DFT results

## a-HfO2 (6.7 OH/nm²), tetrakis(dimethylamido)hafnium adsorbed on a full inhibitor layer of HCOOH (bound by HCOOH + OH* → CHO2* + H2O; 6.7 per nm²), 1.19 nm² supercell
optB88-vdW//r2SCAN+rVV10 results
remark: not checked against measurements; one patch of a glass that a learned potential made
adsorption energy for molecular (undissociated) adsorption, negative if favourable: -1.37 eV

## bare TiN(100) surface, (1,3-cyclohexadiene)(p-cymene)ruthenium adsorbed on a full inhibitor layer of acetic acid (bound by AcOH → C2H3O2* + ½ H2; 5.6 per nm²), 1.78 nm² supercell
optB88-vdW//r2SCAN+rVV10 results
remark: not checked against measurements
adsorption energy for molecular (undissociated) adsorption, negative if favourable: -0.83 eV

## bare W(110), HfCl4 adsorbed on a full inhibitor layer of aniline (bound by aniline → C6H6N* + ½ H2; 2.7 per nm²), 1.48 nm² cell
r2SCAN+rVV10 results
closest Cl···H contact, Cl of the molecule to H of an inhibitor: 2.33 angstrom
closest Hf···C contact, Hf of the molecule to C of an inhibitor: 2.59 angstrom
precursor Hf height above the top non-hydrogen atom of the undisturbed layer: 0.2 angstrom
net charge of the adsorbed molecule by Bader charge analysis: -0.13 e

## clean Cu(111), dimethylbis(methylcyclopentadienyl)hafnium adsorbed on a full inhibitor layer of butanethiol (bound by BuSH → C4H9S* + ½ H2; 6.1 per nm²), less one molecule per cell,, 1.48 nm² supercell
r2SCAN+rVV10 results
remark: not checked against measurements
adsorption energy for molecular (undissociated) adsorption, negative if favourable: -0.67 eV

## clean Ru(0001), reaction [C2H5S2]* + Ru(tmm)(CO)3 → [C2H5S2]Ru(tmm)(CO)2* + CO (Ru(tmm)(CO)3 = tricarbonyl(trimethylenemethane)ruthenium) at a full inhibitor layer of 1,2-ethanedithiol (bound by ethanedithiol → C2H5S2* + ½ H2; 3.2 per nm²), 1.57 nm² supercell
r2SCAN+rVV10 results
Bader atomic charge of the S atom taking part in the reaction, at the transition state: -0.36 e
Bader atomic charge of the Ru atom taking part in the reaction, at the transition state: 0.84 e
Bader atomic charge of the C atom taking part in the reaction, at the transition state: 0.55 e

## amorphous SiO2 with 4.1 OH per nm², carrying the product of O-H* + Mo(MeCp)(CO)2(NO) → O-Mo(CO)2(NO)* + MeCpH, reaction Mo(CO)2(NO)* + H2 → MoH(CO)2(NO)* + H* (with that H on an atom that held the fragment), 1.45 nm² periodic slab, gas held at 10 Pa
transition-state theory on ωB97M-V//r2SCAN+rVV10 results
remark: not checked against measurements; one patch of a glass that a learned potential made; the slab has a lower form; with estimated vibrations
log k (base 10, k in s⁻¹) for the surface reaction from the adsorbed state at 250 °C: 4.1

## clean Mo(110), reaction MoO2Cl2 → MoO2Cl2* (between the inhibitors) at a full inhibitor layer of 1-octanethiol (bound by OctSH → C8H17S* + ½ H2; 5.9 per nm²), less one molecule per cell,, 1.54 nm² periodic slab, gas held at 10 Pa
transition-state theory on r2SCAN+rVV10 results
remark: not checked against measurements; from a constrained structure, not a true saddle; the reference layer relaxed to a lower form; the top may be a constrained point on the way into the layer; with estimated vibrations
base-10 logarithm of the per-site net rate in s⁻¹ at 250 °C, assuming no competing reactions: 2.2
base-10 logarithm of the per-site net rate in s⁻¹ at 400 °C, assuming no competing reactions: 1.6
base-10 logarithm of the per-site net rate in s⁻¹ at 550 °C, assuming no competing reactions: 1.3